Computed values

* La5AgSn3 (space group P6_3/mcm): DFT-r2SCAN states at the Fermi level 0.51 per eV per atom
* Zr4CNS2 (space group P-3m1): DFT-r2SCAN states at the Fermi level 0.37 per eV per atom
* CaYPd5As2 (space group P4/mmm): DFT-r2SCAN states at the Fermi level 0.21 per eV per atom
* Y6NiGa2 (space group P-62m): DFT-r2SCAN states at the Fermi level 0.70 per eV per atom